Q: What does DFT-r2SCAN give for Sr$_{3}$B$_{2}$N$_{4}$ [Pm$\bar{3}$m]?
A: The mass per unit volume is 3.81 g/cc, the energy above the lowest-energy combination of other phases is 7 meV atom⁻¹ and the atomisation energy per atom is 5.38 eV/atom.
As measured, Sr3B2N4 (α, cubic, Im-3m) has a density of 3.8 g/cm³ (calculated from X-ray cell).

Task: estimate the DFT-HSE06 result for InTl$_{2}$KF$_{6}$ [Fm$\bar{3}$m].
Answer: theoretical bandgap 6.0 eV

Task: estimate the DFT-r2SCAN result for orthorhombic BiB$_{3}$O$_{6}$.
Answer: magnetic moment per atom 0.0 μ_B/atom

Task: estimate the r2SCAN+rVV10 result for simple cubic Sb (no spin).
Answer: mass per unit volume 6.97 g/cc, atomisation energy per atom 2.75 eV/atom and DOS at E$_{F}$ 0.461 per eV per atom
Experiment gives Sb (R-3m) a cohesive energy of 63.2 kcal/mol (enthalpy of atomization). Experiment gives Sb (grey, R-3m) a density of 6.69 g/cm³.